Computed values

A15 Mo3Si in Pm-3n by r²SCAN -> mass per unit volume 9.00 g/cm³, decomposition energy ΔE_d (compound minus competing phases) -64 meV/atom, cohesive energy 5.71 eV atom⁻¹, DOS at the Fermi level 0.44 per eV per atom [measured: density 8.97 g/cm³ (cubic, theoretical density)]
Th2Se5 in Pbcn, W on Th's site by r2SCAN, against HSE06's band edges -> defect donor level below the conduction band edge 1.30 eV, acceptor energy level E_A measured from the top of the valence band 1.00 eV, deepest defect level measured from the nearest band edge 0.36 eV